Calculated properties

Crystal, System, Theory, Remark, Log10 of an upper bound on the high-pressure rate constant in s⁻¹ (200 °C), Log10 of an upper bound on the high-pressure rate constant in s⁻¹ (300 °C), Log10 of an upper bound on the high-pressure rate constant in s⁻¹ (400 °C)
the gas-phase reaction VEtCl3 → VCl3 + Et, -, a collision-limit estimate on ωB97M-V//PBE0-D3(BJ), "not checked against measurements; unsure, as CCSD(T) disagrees", 2.3, 5.2, 7.3
gas-phase reaction SiBr(OMe)3 → Si(OMe)3 + Br, -, a collision-limit estimate on ωB97M-V//PBE0-D3(BJ), not checked against measurements, -30.1, -21.9, -16.1
gas-phase reaction SnMe3(NMe2) → SnMe2(NMe2) + Me, -, a collision-limit estimate on ωB97M-V//PBE0-D3(BJ), not checked against measurements, -12.5, -7.1, -3.3
gas-phase reaction GeCl3(SH) → GeCl3 + SH, -, a collision-limit estimate on CCSD(T)//PBE0-D3(BJ), not checked against measurements, -16.5, -10.5, -6.4
gas-phase reaction [Zn(SMe)2]2 → 2 Zn(SMe)2, -, a collision-limit estimate on PBE0-D3(BJ), not checked against measurements, 3.9, 6.5, 8.4
gas-phase reaction SiH3(OiPr) → SiH2(OiPr) + H, -, a collision-limit estimate on PBE0-D3(BJ), not checked against measurements, -23.5, -16.4, -11.5
gas-phase reaction TiPh(NMe2)3 → Ti(NMe2)3 + Ph, -, a collision-limit estimate on CCSD(T)//PBE0-D3(BJ), not checked against measurements, -18.0, -11.4, -6.9
gas-phase reaction TaF4(NCO) → TaF4 + NCO, -, a collision-limit estimate on PBE0-D3(BJ), not checked against measurements, -29.4, -21.0, -15.0
the gas-phase reaction SeMe(NiPr2) → SeMe + NiPr2, -, a collision-limit estimate on ωB97M(2)//PBE0-D3(BJ), not checked against measurements, -2.9, 1.0, 3.7
the gas-phase reaction Ir(acac)3 → Ir(acac)2 + acac, acac: acetylacetonato, a collision-limit estimate on ωB97M-V//PBE0-D3(BJ), not checked against measurements, -12.3, -6.2, -2.0
gas-phase reaction AlH3(SMe2) → AlH3 + Me2S, -, a collision-limit estimate on r2SCAN-D4//PBE0-D3(BJ), not checked against measurements, 6.1, 7.9, 9.2
gas-phase reaction AlHEt2 → AlHEt + Et, -, a collision-limit estimate on PBE0-D3(BJ), not checked against measurements, -13.7, -7.9, -3.8